Formula & Symmetry & Method & Result \\
\hline
PuPa₂Na₂Se₆ & C2/m & r2SCAN+rVV10 & abs(m_spin) on Pa (SOC) 1.03 Bohr magnetons; abs(m_spin) on Pu (SOC) 4.89 Bohr magnetons; total spin moment (SOC included) 7.69 μB per formula unit \\
Mg30CoSnO32 & P4/mmm & r2SCAN+U & abs(m_spin) on Co (SOC) 2.50 Bohr magnetons \\